DFT results

We ran HSE06+D3(BJ) on trigonal CCl$_{2}$La$_{2}$ (#164) and found that its C$_{13}$ is 21.28 GPa, its C$_{33}$ is 45.83 GPa, its C$_{44}$ is 15.46 GPa and its VRH Poisson's ratio is 0.278.

When rhombohedral ordered InTe$_{0.25}$Se$_{0.25}$S$_{0.5}$ (#160) is calculated with HSE06+D3(BJ), the C$_{13}$ is 17.61 GPa, the C$_{33}$ is 43.33 GPa, the C$_{44}$ is 13.06 GPa and the VRH Poisson's ratio is 0.273.

When rhombohedral AsCdGaS (#160) is calculated with DFT-r2SCAN, the C$_{13}$ is 39.07 GPa, the C$_{33}$ is 134.3 GPa, the C$_{44}$ is 25.78 GPa, the VRH Poisson's ratio is 0.298, the longitudinal acoustic velocity (polycrystalline average) is 4.636 km/s and the transverse sound velocity v$_{t}$ of the polycrystalline aggregate is 2.488 km/s.

When tetragonal AgGdO (#129) is calculated with DFT-PBEsol, the C$_{13}$ is 46.28 GPa, the C$_{33}$ is 107.2 GPa, the C$_{44}$ is 16.17 GPa, the maximum local spin moment is 6.742 Bohr magnetons, the VRH Poisson's ratio is 0.322 and the longitudinal acoustic velocity (polycrystalline average) is 3.671 km/s.

We ran DFT-r2SCAN on trigonal Pt$_{2}$Rh (#164) and found that its C$_{13}$ is 205.9 GPa, its C$_{33}$ is 412.8 GPa, its C$_{44}$ is 90.38 GPa, its VRH Poisson's ratio is 0.353, its longitudinal acoustic velocity (polycrystalline average) is 4.634 km/s and its transverse sound velocity v$_{t}$ of the polycrystalline aggregate is 2.207 km/s.

We ran DFT-PBEsol on rhombohedral Ge$_{2}$N$_{8}$PbSi$_{3}$ (#166) and found that its C$_{13}$ is 88.69 GPa, its C$_{33}$ is 463.3 GPa, its C$_{44}$ is 150.3 GPa, its VRH Poisson's ratio is 0.208, its longitudinal acoustic velocity (polycrystalline average) is 8.214 km/s and its transverse sound velocity v$_{t}$ of the polycrystalline aggregate is 4.988 km/s.

We ran DFT-PBEsol on TiNbCu2 (P4/mmm) and found that its C$_{13}$ is 131.8 GPa, its C$_{33}$ is 247.2 GPa, its C$_{44}$ is 102.5 GPa, its direction-averaged Drude plasma frequency is 6.373 eV, its ħω_p,ab is 6.887 eV and its unscreened plasma frequency along c is 5.194 eV.

When NbAl3 (P4/mmm) is calculated with DFT-r2SCAN, the C$_{13}$ is 48.02 GPa, the C$_{33}$ is 217.3 GPa, the C$_{44}$ is 40.33 GPa, the VRH Poisson's ratio is 0.337, the longitudinal acoustic velocity (polycrystalline average) is 6.241 km/s and the transverse sound velocity v$_{t}$ of the polycrystalline aggregate is 3.097 km/s.

We ran SG4 on rhombohedral H$_{6}$LuRh (#166) and found that its C$_{13}$ is 53.38 GPa, its C$_{33}$ is 141.8 GPa, its C$_{44}$ is 40.79 GPa, its VRH Poisson's ratio is 0.261, its longitudinal acoustic velocity (polycrystalline average) is 4.523 km/s and its transverse sound velocity v$_{t}$ of the polycrystalline aggregate is 2.574 km/s.

We ran DFT-HSE06 on rhombohedral BrCl$_{2}$Cs (#166) and found that its C$_{13}$ is 3.51 GPa, its C$_{33}$ is 27.59 GPa, its C$_{44}$ is 3.62 GPa, its VRH Poisson's ratio is 0.295, its longitudinal acoustic velocity (polycrystalline average) is 2.165 km/s and its transverse sound velocity v$_{t}$ of the polycrystalline aggregate is 1.167 km/s.

When tetragonal AsCa$_{2}$NaO (#123) is calculated with SOGGA, the C$_{13}$ is 19.95 GPa, the C$_{33}$ is 134.0 GPa, the C$_{44}$ is 41.27 GPa, the VRH Poisson's ratio is 0.189, the longitudinal acoustic velocity (polycrystalline average) is 6.162 km/s and the transverse sound velocity v$_{t}$ of the polycrystalline aggregate is 3.818 km/s.

We ran DFT-PBEsol on tetragonal Al$_{2}$EuGaSi (#107) and found that its C$_{13}$ is 54.33 GPa, its C$_{33}$ is 125.5 GPa, its C$_{44}$ is 26.24 GPa, its maximum local spin moment is 6.743 Bohr magnetons, its VRH Poisson's ratio is 0.325 and its longitudinal acoustic velocity (polycrystalline average) is 4.564 km/s.